Simulation summary

| formula | system | method | remark | C_Q(⁶⁷Zn) [MHz] | quadrupole asymmetry parameter η |
|---|---|---|---|---|---|
| InGaZnO4 with an amorphous structure | Zn atom (bonded to 5 O; 3.73 Å from the defect) at an O vacancy (charge +2; the missing O was bonded to 1 In, 1 Ga and 2 Zn; nearest metals Ga at 2.0 Å, Zn at 2.1 Å, Zn at 2.2 Å, In at 2.4 Å and Ga at 3.5 Å) | r²SCAN | such values missed their lab check; a learned potential made the glass | -21.3 | 0.64 |